{"compound": "fluorinated m-HfO2(-111), F areal density 18.3 × 10¹⁴ cm⁻²", "system": "ligand transfer F* + Al(CH3)3 → CH3* + AlF(CH3)2, which hands CH3 to a top Hf atom (originally bonded to 5 F and 3 O; already with 2 CH3 in place of as many F), cell area 1.31 nm²", "method": "r2SCAN+rVV10", "remark": "a surface atom is also pulled from its site; the starting surface has a lower form; the surface is metastable, as it has a lower form", "length of the C–Hf bond formed in the reaction, in the product geometry [Å]": 2.17}